Calculated properties

Q: What does r2SCAN+rVV10 shifted to the HSE06 gap give for RhZr6Br15 [Im-3m]?
A: The direct absorption coefficient at 589 nm is 16 per μm and the maximum theoretical PV efficiency for a 0.5-micrometer-thick absorber (direct absorption only) is 30.6 %.

Task: estimate the r²SCAN result for Ta6W [R-3].
Answer: resistivity × MFP, worst axis 6.58 ×10⁻¹⁶ Ω m²

Q: What does r²SCAN give for the 99Ru nuclear gamma resonance (NGR) spectrum of Sc4RuGa [P4/mmm]?
A: The δ(Ru) relative to metallic Ru is -0.07 mm/s, the nuclear quadrupole coupling constant of ruthenium is 0.22 mm/s, the main component V_zz of the EFG tensor at Ru is 2.78 ×10²¹ V/m² and the EFG asymmetry parameter η at the Ru site is 0.00.

Q: What does r²SCAN give for Ba7Sr2 [P-62m]?
A: The magnetic polarization J is 0.004 T.